Computed values

SiHMe3 adsorbed on bare Ge(100), with buckled dimers (p(2×2)), coverage 0.78 per nm², intact / r2SCAN+rVV10 / closest bonding distance of adsorbate H to surface Ge 1.81 Å / largest change in Si-H bond length on adsorption 0.070 Å / largest change in Si-C bond length on adsorption -0.016 Å